Computed values

With WC, we obtain for Mo2AsP (P-6m2) a density of states within about 0.2 eV of the Fermi energy of 0.431 states/eV per atom and a Fermi-surface average of vF of 5.696 10⁵ m/s. Calculations on NiCoSi2 (P4/mmm) with r²SCAN yield a density of states within about 0.2 eV of the Fermi energy of 0.492 states/eV per atom and a Fermi-surface average of vF of 4.013 10⁵ m/s. With GGA-PBE, we obtain for cubic perovskite BaRuO3 (Pm-3m) (remark: doubtful) a density of states within about 0.2 eV of the Fermi energy of 0.415 states/eV per atom and a max. atomic spin moment ms of 1.074 Bohr magnetons. With GGA-PBEsol, we obtain for AgNiSn2 (P-3m1) a density of states within about 0.2 eV of the Fermi energy of 0.411 states/eV per atom, a Fermi-surface average of vF of 7.979 10⁵ m/s, a polycrystalline shear modulus in the Voigt-Reuss-Hill approximation of 37.74 GPa, a VRH Young's modulus of 100.2 GPa, a C11 of 138.3 GPa and a C12 of 80.01 GPa. With GGA-PBE, we obtain for D022 vanadium trialuminide (I4/mmm) (+3% uniaxial deformation along [110]) (remark: doubtful) a density of states within about 0.2 eV of the Fermi energy of 0.208 states/eV per atom. Calculations on LuNi2B2C (I4/mmm) with r²SCAN yield a density of states within about 0.2 eV of the Fermi energy of 0.474 states/eV per atom. With r²SCAN, we obtain for Sc3AlN (Pm-3m) a density of states within about 0.2 eV of the Fermi energy of 0.459 states/eV per atom, an intraband plasma frequency ωp (isotropic average) of 3.103 eV and a direction-averaged ρλ of 18.72 10⁻¹⁶ Ω m². With GGA-PBEsol, we obtain for ScAuGe (P63mc) (at 2.5 GPa) (remark: doubtful) a density of states within about 0.2 eV of the Fermi energy of 0.188 states/eV per atom. Calculations on AuPd2AgSn2 (P-3m1) with GGA-PBEsol yield a density of states within about 0.2 eV of the Fermi energy of 0.280 states/eV per atom, a polycrystalline shear modulus in the Voigt-Reuss-Hill approximation of 25.21 GPa, a VRH Young's modulus of 71.12 GPa, a C11 of 182.7 GPa, a C12 of 130.0 GPa and a C13 of 90.42 GPa. Calculations on RuCu2 (I4/mmm) with r²SCAN yield a density of states within about 0.2 eV of the Fermi energy of 0.762 states/eV per atom, a Fermi-surface average of vF of 4.403 10⁵ m/s, an intraband plasma frequency ωp (isotropic average) of 6.555 eV, an ab-plane unscreened plasma frequency of 7.524 eV, a c-axis Drude plasma frequency of 3.961 eV and a direction-averaged ρλ of 6.460 10⁻¹⁶ Ω m². Calculations on ScMgGe (P63mc) (at the lattice parameters of ScAuGe) with r²SCAN yield a density of states within about 0.2 eV of the Fermi energy of 0.549 states/eV per atom. Calculations on β-tin (-1.6% isotropic strain within the (001) plane) with PBEsol+SOC yield a density of states within about 0.2 eV of the Fermi energy of 0.446 states/eV per atom and a Fermi-surface average of vF of 12.88 10⁵ m/s. With GGA-PBE, we obtain for LiGa2 (Fm-3m) a density of states within about 0.2 eV of the Fermi energy of 0.389 states/eV per atom, a Fermi-surface average of vF of 11.60 10⁵ m/s, a polycrystalline shear modulus in the Voigt-Reuss-Hill approximation of 7.13 GPa, a VRH Young's modulus of 20.04 GPa, a C11 of 42.25 GPa and a C12 of 31.95 GPa. With r2SCAN+D3(BJ), we obtain for ScP2 (P6/mmm) a density of states within about 0.2 eV of the Fermi energy of 0.431 states/eV per atom, a Fermi-surface average of vF of 8.797 10⁵ m/s, an intraband plasma frequency ωp (isotropic average) of 7.920 eV, an ab-plane unscreened plasma frequency of 9.010 eV, a c-axis Drude plasma frequency of 5.083 eV and a direction-averaged ρλ of 7.657 10⁻¹⁶ Ω m². With GGA-PBEsol, we obtain for rubidium (Rb) (Im-3m) (+0.8% isotropic strain within the (001) plane) a density of states within about 0.2 eV of the Fermi energy of 0.889 states/eV per atom, a Fermi-surface average of vF of 7.311 10⁵ m/s, an intraband plasma frequency ωp (isotropic average) of 3.797 eV, an ab-plane unscreened plasma frequency of 3.800 eV, a c-axis Drude plasma frequency of 3.789 eV and a direction-averaged ρλ of 24.92 10⁻¹⁶ Ω m². When unstrained Rb (Im-3m) is measured, the plasma energy is 3.65 eV (from optical plasma edge, core polarisation neglected). Calculations on D022 titanium trialuminide with GGA-PBEsol yield a density of states within about 0.2 eV of the Fermi energy of 0.435 states/eV per atom, a Fermi-surface average of vF of 4.654 10⁵ m/s, an intraband plasma frequency ωp (isotropic average) of 4.257 eV, an ab-plane unscreened plasma frequency of 4.363 eV, a direction-averaged ρλ of 14.26 10⁻¹⁶ Ω m² and an in-plane ρλ product of 14.07 10⁻¹⁶ Ω m².